According to PET-OMat-S (machine-learned potential), TaNb2Mo5 [I4/mmm] (remark: without LO-TO splitting) has a top optical phonon of 259 cm-1.